Calculations on Bi3In5S12 [C2/m] with HSE06 hybrid DFT yield a calculated band gap of 2.09 eV. Calculations on Sc2CoRh5B2 [P4/mbm] with r2SCAN meta-GGA yield a calculated band gap of 0.00 eV. With HSE06 hybrid DFT, we obtain for CoTeO₃ [Pnma, orthorhombic] a calculated band gap of 3.87 eV. Calculations on Rb₂USe₂Br₂ [I4/mmm, tetragonal] with HSE06 hybrid DFT yield a calculated band gap of 1.86 eV.